First-principles data

(1 1 0)-oriented monoclinic Mn2O8SnSr2 surface (C2/m), terminated by O over O and Sr; r2SCAN+U; out-of-plane displacement of outer oxygen atoms (positive away from the slab centre): -0.38 angstrom
CuAlCOCl4 (P-1), (001) surface, ending in Cl over Cl and CuAlCO; r2SCAN+rVV10; out-of-plane displacement of outer chlorine atoms (positive away from the slab centre): -1.48 angstrom
(1 0 -2)-oriented monoclinic InS3Sc6 surface (P21/m), terminated by S over Sc; r²SCAN; out-of-plane displacement of outer sulfur atoms (positive away from the slab centre): 0.19 angstrom
(0 0 1)-oriented orthorhombic B3C2Nb4 surface (Cmcm), terminated by B3C2Nb4 over B3C2Nb4; r²SCAN; out-of-plane displacement of outer boron atoms (positive away from the slab centre): -0.07 angstrom; out-of-plane displacement of outer carbon atoms (positive away from the slab centre): -0.05 angstrom
(1 0 1)-oriented tetragonal BeMgSe2 surface (I-42d), terminated by half a layer of Se over Mg; r²SCAN; out-of-plane displacement of outer selenium atoms (positive away from the slab centre): 0.18 angstrom
(1 0 -1)-oriented monoclinic La6P5 surface (C2/m), terminated by La over La4P5; r2SCAN+rVV10; out-of-plane displacement of outer lanthanum atoms (positive away from the slab centre): -0.07 angstrom
(0 0 1)-oriented monoclinic FeSi2Y surface (P21/m), terminated by Si over Y; r²SCAN; out-of-plane displacement of outer silicon atoms (positive away from the slab centre): -0.13 angstrom
(1 0 1)-oriented tetragonal Al21Pt8 surface (I41/a), terminated by Al over PtAl3, Pt, Al, PtAl and 4 Al; r²SCAN; out-of-plane displacement of outer aluminum atoms (positive away from the slab centre): -0.35 angstrom
(0 1 -1)-oriented triclinic bismuth tantalate surface, terminated by O over O and TaO; r²SCAN; out-of-plane displacement of outer oxygen atoms (positive away from the slab centre): -0.59 angstrom
Pd8In2Se (P4/mmm), (001) surface, ending in half a plane of Se over 2 Pd; r²SCAN; out-of-plane displacement of outer selenium atoms (positive away from the slab centre): -0.27 angstrom
Fe2TiO5 (C2/c), (11-2) surface, ending in O over O; r2SCAN+U; out-of-plane displacement of outer oxygen atoms (positive away from the slab centre): -0.10 angstrom
(1 1 0)-oriented B1 aluminum nitride surface, terminated by AlN over AlN; r²SCAN; out-of-plane displacement of outer aluminum atoms (positive away from the slab centre): -0.14 angstrom; out-of-plane displacement of outer nitrogen atoms (positive away from the slab centre): -0.04 angstrom
(0 0 1)-oriented triclinic Ba2O9P2Te surface (P-1), terminated by Te over O; r²SCAN; out-of-plane displacement of outer tellurium atoms (positive away from the slab centre): -0.29 angstrom
(1 0 0)-oriented tetragonal AlHO4Sr3 surface (I4/mcm), terminated by Sr over 2 O; r²SCAN (remark: The ionisation energy lies outside the usual range, so it may be wrong; The electron affinity lies outside the usual range, so it may be wrong); out-of-plane displacement of outer strontium atoms (positive away from the slab centre): -0.22 angstrom
(10-10)-oriented trigonal F6FeLiMn surface (P321), terminated by half a layer of F over half a layer of F and F; r2SCAN+U; out-of-plane displacement of outer fluorine atoms (positive away from the slab centre): -0.52 angstrom
(1 1 -1)-oriented monoclinic GeNTe surface (C2/m), terminated by Te over Ge; r2SCAN+rVV10; out-of-plane displacement of outer tellurium atoms (positive away from the slab centre): 0.02 angstrom
(11-24)-oriented hexagonal CaSnZn surface (P63/mmc), terminated by CaSnZn over CaSnZn; r²SCAN; out-of-plane displacement of outer zinc atoms (positive away from the slab centre): -0.24 angstrom; out-of-plane displacement of outer tin atoms (positive away from the slab centre): 0.31 angstrom; out-of-plane displacement of outer calcium atoms (positive away from the slab centre): -0.11 angstrom
(10-10)-oriented hexagonal Br9Cs3Nb2 surface (P63/mmc), terminated by Br over half a layer of Cs and 4 Br; r2SCAN+rVV10; out-of-plane displacement of outer bromine atoms (positive away from the slab centre): 0.00 angstrom
(1 0 1)-oriented orthorhombic AgCaMg4 surface (Pmma), terminated by half a layer of Mg over Ca; r²SCAN; out-of-plane displacement of outer magnesium atoms (positive away from the slab centre): -0.04 angstrom
(1 0 1)-oriented orthorhombic BaCu2O3 surface (Cmmm), terminated by BaCu2O3 over BaCu2O3; r²SCAN; out-of-plane displacement of outer copper atoms (positive away from the slab centre): -0.28 angstrom; out-of-plane displacement of outer barium atoms (positive away from the slab centre): 0.00 angstrom
(1 0 2)-oriented tetragonal AgBaFS surface (P4/nmm), terminated by AgF over BaS; r²SCAN; out-of-plane displacement of outer fluorine atoms (positive away from the slab centre): 0.02 angstrom; out-of-plane displacement of outer silver atoms (positive away from the slab centre): -0.42 angstrom
(1 0 0)-oriented tetragonal EuKNaNbO5 surface (P4/nmm), terminated by 2 O over KNaEuNbO; r²SCAN; out-of-plane displacement of outer oxygen atoms (positive away from the slab centre): -0.13 angstrom
BaGeF6 (R-3m), (11-20) surface, ending in 2 F over BaGeF2; r²SCAN; out-of-plane displacement of outer fluorine atoms (positive away from the slab centre): 0.01 angstrom
(0001)-oriented rhombohedral Al4C5Hf2 surface (R-3m), terminated by Al over C; r²SCAN; out-of-plane displacement of outer aluminum atoms (positive away from the slab centre): -0.09 angstrom
(1 0 0)-oriented Heusler Ni2SnZr surface, terminated by half a layer of Ni over ZrSn; r²SCAN; out-of-plane displacement of outer nickel atoms (positive away from the slab centre): -0.36 angstrom
(0 1 0)-oriented monoclinic AlCs3O3 surface (P21/c), terminated by Cs over Cs and O; r²SCAN; out-of-plane displacement of outer cesium atoms (positive away from the slab centre): -0.16 angstrom
(0 1 0)-oriented monoclinic Ga3Mg2Pd4 surface (C2/m), terminated by Ga3Mg2Pd4 over Ga3Mg2Pd4; r²SCAN; out-of-plane displacement of outer magnesium atoms (positive away from the slab centre): 0.15 angstrom
(11-20)-oriented hexagonal La2Mg6Y surface (P6/mmm), terminated by Mg (out of 3 Mg) over 2 Mg (out of 3 Mg) and La2Y; r²SCAN; out-of-plane displacement of outer magnesium atoms (positive away from the slab centre): -0.26 angstrom
B20 NiSi (P213), (100) surface, ending in NiSi over NiSi; r²SCAN; out-of-plane displacement of outer silicon atoms (positive away from the slab centre): 0.02 angstrom; out-of-plane displacement of outer nickel atoms (positive away from the slab centre): -0.23 angstrom
Sb2S3 (P21/m), (011) surface, ending in 2 Sb over S; r2SCAN+rVV10; out-of-plane displacement of outer antimony atoms (positive away from the slab centre): -0.27 angstrom
HgMo6S8 (R-3), (01-12) surface, ending in S over S and Mo; r²SCAN; out-of-plane displacement of outer sulfur atoms (positive away from the slab centre): 0.07 angstrom
(01-12)-oriented rhombohedral IMo3S3 surface (R-3), terminated by I (out of MoI) over S, Mo (out of MoI) and Mo; r²SCAN; out-of-plane displacement of outer iodine atoms (positive away from the slab centre): 0.08 angstrom